Calculated properties

isolated Hf adatom at the A step of stepped Co(0001) (square microfacet) by r2SCAN+rVV10 => ΔE(terrace → step foot) -0.676 eV
isolated Mn adatom at the A step of stepped Pd(111) (square microfacet) by r2SCAN+rVV10 (remark: the slab's magnetism may be an artefact) => ΔE(terrace → step foot) -0.874 eV
single antimony adatom at a close-packed step of Ni(100) by r2SCAN+rVV10 => ΔE(terrace → step foot) -0.245 eV
a single Au adatom at a close-packed step of W(110) by RPBE => ΔE(terrace → step foot) -0.170 eV
single Co atom adsorbed at the B step edge (triangular microfacet) of Mg(0001) by r2SCAN+rVV10 (remark: the adatom is metastable, as it's lower once it enters or rearranges the surface) => ΔE(terrace → step foot) -0.846 eV
a single Co adatom at a close-packed step of Nb(110) by r2SCAN+rVV10 (remark: functionals disagree on its spin; the slab's magnetism may be an artefact) => ΔE(terrace → step foot) -0.616 eV
isolated Pt adatom at the A step of stepped Zr(0001) (square microfacet) by r2SCAN+rVV10 (remark: the slab's magnetism may be an artefact) => ΔE(terrace → step foot) -0.693 eV
single Ni atom adsorbed at the B step edge (triangular microfacet) of Ag(111) by RPBE => ΔE(terrace → step foot) -0.563 eV